Calculated properties

(001)-oriented In2Sn surface in #12, 13.0-Å-thick slab | PBEsol | surface energy per unit area: 0.46 J/m^2
Cr2CoC in Pnma, (100) surface, 7.7 Å film | LDA (remark: doubtful: it includes the strain energy of another functional's geometry) | surface energy per unit area: 3.98 J/m^2
(10-11)-oriented RhRu4 surface in #164, 9.3-Å-thick slab | HISS (remark: doubtful: it includes the strain energy of another functional's geometry) | surface energy per unit area: 3.41 J/m^2
(100)-oriented HfMgSc surface in #129, 9.5-Å-thick slab | PBEsol | surface energy per unit area: 1.45 J/m^2
(001)-oriented GePtYb surface in #62, 7.4-Å-thick slab | HSE06 (remark: doubtful: it includes the strain energy of another functional's geometry) | surface energy per unit area: 1.28 J/m^2
(110)-oriented Bi2Ni surface in #205, 9.2-Å-thick slab | HSE06 (remark: doubtful: it includes the strain energy of another functional's geometry) | surface energy per unit area: 0.53 J/m^2
MgZr2As2 in P4/mbm, (100) surface, 14.6 Å film | PET-OMAD-S (machine-learned potential) | surface energy per unit area: 1.57 J/m^2
L12 MnNi3 in Pm-3m, (311) surface, 4.2 Å film | MEAM (force field) | surface energy per unit area: 2.00 J/m^2
(001)-oriented Au8Rh surface in #139, 4.1-Å-thick slab | r2SCAN | surface energy per unit area: 1.23 J/m^2
(100)-oriented HfNNb2 surface in #129, 8.1-Å-thick slab | HSE06 (remark: doubtful: it includes the strain energy of another functional's geometry) | surface energy per unit area: 2.40 J/m^2
PtNi2Si4 in R-3m, (11-20) surface, 7.3 Å film | HSE06 (remark: doubtful: it includes the strain energy of another functional's geometry) | surface energy per unit area: 1.65 J/m^2
(010)-oriented AgAl3Ga4 surface in #12, 4.3-Å-thick slab | HSE06 (remark: doubtful: it includes the strain energy of another functional's geometry) | surface energy per unit area: 0.70 J/m^2
(100)-oriented AlBCu2Se4 surface in #82, 13.4-Å-thick slab | r²SCAN+D3(BJ) (remark: doubtful: it includes the strain energy of another functional's geometry) | surface energy per unit area: 1.07 J/m^2
(001)-oriented Ba2CoN2 surface in #139, 6.3-Å-thick slab | PBEsol | surface energy per unit area: 0.46 J/m^2
Co3Ni2 in R-3m, (11-20) surface, 4.9 Å film | PBEsol | surface energy per unit area: 2.83 J/m^2
(010)-oriented Ag3F2S surface in #71, 7.3-Å-thick slab | optB88-vdW (remark: doubtful: it includes the strain energy of another functional's geometry) | surface energy per unit area: 0.50 J/m^2
(110)-oriented AlAuTa2 surface in #99, 6.0-Å-thick slab | WC (remark: doubtful: it includes the strain energy of another functional's geometry) | surface energy per unit area: 2.23 J/m^2
Pb4S3Se in P21/m, (010) surface, 6.3 Å film | r2SCAN | surface energy per unit area: 0.49 J/m^2
(001)-oriented BaCuGa2 surface in #63, 10.6-Å-thick slab | SOGGA (remark: doubtful: it includes the strain energy of another functional's geometry) | surface energy per unit area: 1.02 J/m^2
Zr2MoGe6 in C222, (001) surface, 13.7 Å film | r²SCAN+SOC (remark: doubtful: it includes the strain energy of another functional's geometry) | surface energy per unit area: 1.48 J/m^2
BaPd2Al in Pmmn, (100) surface, 6.5 Å film | PBEsol | surface energy per unit area: 1.01 J/m^2
(11-20)-oriented F6KMnV surface in #149, 10.9-Å-thick slab | r2SCAN (remark: doubtful) | surface energy per unit area: 0.43 J/m^2
(010)-oriented Ag2Se3Sn surface in #44, 18.9-Å-thick slab | PET-OMat-S (machine-learned potential) | surface energy per unit area: 0.15 J/m^2
(110)-oriented RuTi3Zn2 surface in #123, 10.9-Å-thick slab | MACE-MPA-0 (machine-learned potential) | surface energy per unit area: 1.81 J/m^2